Computed values

| Formula | Space group | System | Method | Remark | Spin population summed over all O atoms [electrons] | Spin population summed over all Pt atoms [electrons] | Spin population summed over all Si atoms [electrons] |
|---|---|---|---|---|---|---|---|
| α-quartz silica | P3221 | Pt interstitial defect, -1 charge state, S = 1/2, symmetry close to C1 | DD-PBE0 on HSE06 geometries | this charge is never the stable one | 0.37 | 0.55 | 0.08 |